First-principles data

hybrid DFT (HSE06) run on cubic diamond (C), O at a substitutional site adjacent to Sn at a substitutional site, charge -1, spin 1/2, about C1 symmetry, nucleus: C with 3 C at 1.48 to 1.54 Å and 1 Sn at 2.22 Å, 2.97 Å from the atom with the most spin finished: isotropic ¹³C hyperfine coupling a = 25.7 MHz, axial ¹³C hyperfine coupling b (A∥ = a + 2b) = 4.78 MHz, net spin on the atom (in its Voronoi cell) = 0.038 electrons, net s spin on the atom (in its PAW sphere) = 0.004 electrons, net p spin on the atom (in its PAW sphere) = 0.024 electrons
r²SCAN on HSE06 geometries run on 4H-SiC, C-site B adjacent to C-site Cl, 4H polytype, charge +1, spin 1/2, on the hexagonal site of C and the quasi-cubic site of C, about Cs symmetry, nucleus: C with 4 Si at 1.88 to 1.89 Å, 4.36 Å from the atom with the most spin, mean of 2 alike (remark: in a test radical the isotropic part was over 25% off the all-electron value) finished: isotropic ¹³C hyperfine coupling a = 23.6 MHz, axial ¹³C hyperfine coupling b (A∥ = a + 2b) = 1.34 MHz